First-principles data

crystal & space group & case & theory & bulk modulus B_0 [GPa] \\
\hline
rhombohedral KPO3 & R3m & at 2 gigapascals & MACE-MPA-0 (machine-learned potential) & 19 \\
tetragonal Ti2InS4I & P4/mmm & - & DFT-PBE & 53 \\
trigonal ordered Sn0.8125Si0.1875 & P3m1 & - & MACE-MPA-0 (machine-learned potential) & 45 \\
WMoTe4 & P-6m2 & - & rVV10 & 40 \\